Simulation summary

## PbHfSi2O8 in Pmma
DD-r2SCANH with spin-orbit coupling results
excess of the least direct gap over the band gap by DD-r2SCANH: 0.00 eV